Computed values

At the r2SCAN meta-GGA level, interstitial H near the a-HfO2/a-InGa3Zn2O8 interface (depth of 6.0 Å in amorphous HfO2 from interface 2, 1 O neighbor(s) in charge state +1, 2 Hf neighbor(s) in charge state -1) (remark: one site in one model; shallow levels aren't counted) shows a stable charge across the gap of amorphous InGa3Zn2O8 of 1 e.

At the HSE06 hybrid DFT level, O-vacancy defect near the interface of an amorphous Al2O3 film on amorphous InGa3Zn2O8 (distance to interface 1 = 1.1 Å, in a-InGa3Zn2O8, nearest neighbors 2 × Ga, 1 × In) (remark: one site in one model; shallow levels aren't counted; a lower structure may be missing) shows a stable charge across the gap of amorphous InGa3Zn2O8 of 2 e.